First-principles data

Crystal & System & Functional & Remark & Activation barrier relative to the adsorbed state [eV] & Energy of the transition state above the separated reactants [eV] & Barrier for the back reaction of the adsorbed products [eV] & Effective energy barrier including the desorption step (largest climb from any state to any later state) [eV] \\
\hline
NH$_2$/H-terminated AlN(10-10), with one NH$_2$ per surface Al and one H per surface N & reaction N-H* + ZnEt2 → N-ZnEt* + C2H6 (first ligand exchange), 0.93 nm² cell & HSE06-D3(BJ)//r2SCAN+rVV10 & r2SCAN+rVV10 missed its lab check on barriers & 0.60 & -0.22 & 1.67 & 0.60 \\